DFT results

rev-vdW-DF2 predicts that a 2D sheet of Mn1 Ni1 P2 S6 in #5 (1L) has a total magnetic moment per atom of 0.70 μB per atom.
optB88-vdW gives a (11-20)-oriented Ir1 Ni3 surface in #166 (7.8 Å thin film) a total magnetic moment per atom of 0.58 μB per atom.
DFT (PBEsol) predicts that Co1 Mn1 Ni1 Pt1 in #25 has a total magnetic moment per atom of 1.49 μB per atom.
DFT (PBE) predicts that a slab cut parallel to the (10-10) plane of As2 Mn1 Nb1 (around 9 angstroms thick, outermost arsenic swapped out for bismuth) has a total magnetic moment per atom of 0.91 μB per atom.